Task: estimate the HSE result for a defect pair of substitutional Te and substitutional Ge (Te_Si–Ge_Si) in c-silicon (charge +1, spin 1/2, about C3v symmetry, nucleus: Si with 4 Si at 2.35 to 2.36 Å, 8.17 Å from the atom with the most spin, mean of 6 alike) (remark: probably depends on the cell's size; sensitive to the k-mesh; the isotropic part lacks core polarization).
Answer: weakest principal silicon-29 hyperfine coupling -16.3 MHz, ²⁹Si A-tensor principal component of second-largest magnitude -16.3 MHz and largest-magnitude principal value of the ²⁹Si hyperfine tensor -17.0 MHz

Q: What does HSE give for a defect pair of Zn incorporated on the Al sublattice and Zn incorporated on the Al sublattice (Zn_Al–Zn_Al) in 2H-aluminum nitride (charge +1, spin 3/2, about Cs symmetry, nucleus: N with 3 Al at 1.89 to 1.91 Å and 1 Zn at 2.17 Å, with the most spin, mean of 2 alike)?
A: The ¹⁴N Fermi contact hyperfine constant is 5.26 MHz, the axial part b of the ¹⁴N hyperfine interaction (A∥ = a_iso + 2b) is 9.35 MHz, the quadrupolar coupling constant CQ for nitrogen-14 is 5.21 MHz, the quadrupole asymmetry parameter is 0.02, the site spin magnetisation (Voronoi-cell integration) is 0.586 electrons and the PAW-sphere s spin population of the atom is 0.013 electrons.

Q: What does r2SCAN-D4/SMD//B3LYP-D4 with no outer waters give for the aqueous conversion of [Ge(C3H2O4)(H2O)] (trigonal pyramidal, singlet, ligand bound by 2 carboxyl O) to [Ge(C3H3O4)(OH)(H2O)] (trigonal pyramidal, singlet, ligand bound by 1 carboxyl O, protonated at carboxyl O) (balanced by liquid water; ligand, in any protonation state: malonate) (remark: not checked against measurements)?
A: The ΔG°(25 °C) is 9.3 kJ/mol.

Task: estimate the HSE result for a defect pair of Ta incorporated on the Zr sublattice and La incorporated on the Zr sublattice (Ta_Zr–La_Zr) in m-zirconium dioxide (charge -1, spin 1/2, about C1 symmetry, nucleus: O with 1 Ta at 2.04 Å and 2 Zr at 2.10 to 2.15 Å, 2.04 Å from the atom with the most spin).
Answer: smallest-magnitude principal value of the ¹⁷O hyperfine tensor -1.94 MHz, oxygen-17 hyperfine interaction tensor eigenvalue with the middle absolute value 5.77 MHz, oxygen-17 hyperfine interaction tensor eigenvalue farthest from zero 7.81 MHz and A_iso^core(¹⁷O) 0.34 MHz

Task: estimate the harmonic transition-state theory on rev-vdW-DF2 result for the reaction CH3OH* → CH3O* + H* on Ru(0001) precovered with 1.3 hfac per nm² (1.59 nm² cell, hfac: hexafluoroacetylacetonate) (remark: this method missed its lab check on clean surfaces' barriers; the barrier may be too high, as the path starts above the reactants' lowest state).
Answer: log10 of the rate constant of the forward reaction in s⁻¹ at 200 °C 3.5, log10 of the rate constant of the forward reaction in s⁻¹ at 300 °C 5.3, log10 of the rate constant of the forward reaction in s⁻¹ at 400 °C 6.6 and log10 of the site-normalized backward rate constant in s⁻¹ at unit coverages, 300 °C 0.1

Q: What does HSE give for diffusion of the O vacancy along the (101) twin boundary in monoclinic HfO2 (charge 0) (remark: the same calculation in r2SCAN missed its lab check; not relaxed in its magnetic state)?
A: The segregation energy relative to the same defect in bulk HfO2 (negative = favourable) is -0.83 eV.

Task: estimate the r²SCAN result for the (101) surface of PdSi (space group Pnma) (MnP-type structure, axes b < a < c, 16.5 Å slab, relaxed in the 1×1 cell, cut between atomic planes 0.85 Å apart, with Si outermost on both sides, for the Pd atom 2.07 Å below the outermost atom).
Answer: atomic displacement along the outward surface normal from the bulk-truncated position -0.02 Å, magnitude of the lateral shift from the unrelaxed bulk position 0.00 Å, q_Bader -0.73 e and shortest palladium-silicon distance 2.41 Å

Q: What does r²SCAN give for an O atom (bonded to 3 In; 3.35 Å from the defect) at an O vacancy holding one H (charge +1; as H on metal; the missing O was bonded to 2 In and 2 Zn; nearest metals Zn at 1.9 Å, In at 2.2 Å, In at 2.3 Å, Zn at 2.7 Å and In at 3.8 Å) in amorphous indium zinc oxide with an atomic In:Zn ratio of 5:1 (remark: not checked against measurements; a learned potential made the glass; without the cell's charged background, about 0.2 eV higher per unit of positive charge; with the core hole its sign may differ)?
A: The initial-state O 1s binding energy relative to the average for oxygen in the defect-free film is -0.33 eV and the change in the atom's initial-state O 1s binding energy on introducing the defect is 0.08 eV.